Simulation summary

Formula	System	Theory	Remark	Result
non-crystalline Ga-Zn oxide of metal composition Ga:Zn = 5:1	Ga atom (bonded to 5 O; 2.51 Å from the defect) at interstitial H (charge -1; as a hydroxyl; nearest metals Zn at 2.5 Å, Ga at 2.5 Å, Zn at 2.6 Å, Ga at 2.8 Å and Ga at 3.0 Å)	DFT-r2SCAN	such values missed their lab check; a learned potential made the glass; metals trap two of the electrons	quadrupole coupling C_Q of ⁷¹Ga 24.6 MHz; field-gradient asymmetry η 0.24
In-Ga-Zn oxide (amorphous, 3:2:1 metal atomic ratio)	Ga atom (bonded to 4 O at 1.82 to 1.85 Å), defect-free quenched configuration #6	DFT-r2SCAN	such values missed their lab check; a learned potential made the glass	quadrupole coupling C_Q of ⁷¹Ga 15.8 MHz; field-gradient asymmetry η 0.50
amorphous In-Ga-Zn oxide (In:Ga:Zn = 1:4:1)	Ga atom (bonded to 5 O; 3.95 Å from the defect) at an O vacancy holding two H (charge +2; as one H on metal and a hydroxyl; the missing O was bonded to 3 Ga and 1 Zn; nearest metals Ga at 1.8 Å, Ga at 2.0 Å, Ga at 2.4 Å, Zn at 2.7 Å and Ga at 3.5 Å)	DFT-r2SCAN	such values missed their lab check; a learned potential made the glass	quadrupole coupling C_Q of ⁷¹Ga 17.2 MHz; field-gradient asymmetry η 0.54
amorphous Ga-Zn oxide (Ga:Zn = 2:1)	Ga atom (bonded to 4 O; 3.84 Å from the defect) (the higher in coupling of 2 such) at an O vacancy with one H 2.5 Å away (charge -1; as H on metal; the missing O was bonded to 2 Ga and 2 Zn; the metals nearest to the vacant site are Zn at 1.6 Å, Ga at 2.1 Å, Ga at 2.2 Å, Zn at 2.4 Å and Ga at 3.6 Å)	LAK on r²SCAN geometries	such values missed their lab check; a learned potential made the glass; metals trap two of the electrons; the sign means little, as η is near 1	quadrupole coupling C_Q of ⁷¹Ga -17.9 MHz
non-crystalline In-Ga oxide of metal composition In:Ga = 1:5	Ga atom (bonded to 4 O; to 5 O without the defect; 3.88 Å from the defect) at an O vacancy (charge 0; the missing O was bonded to 1 In and 2 Ga; nearest metals Ga at 1.3 Å, Ga at 1.4 Å, In at 2.6 Å, Ga at 3.3 Å and In at 3.7 Å)	LAK on r²SCAN geometries	such values missed their lab check; a learned potential made the glass; the sign means little, as η is near 1	quadrupole coupling C_Q of ⁷¹Ga -14.9 MHz